DFT results

[r²SCAN with semicore states] a-InGaZnO₄ obtained at a quenching rate of 3 K ps⁻¹, O atom (bonded to 1 In, 2 Ga and 1 Zn at 1.84 to 2.34 Å), non-defective cell, melt-quench realization 7 (remark: such values missed their lab check; a learned potential made the glass): quadrupole coupling C_Q of ¹⁷O = 4.23 MHz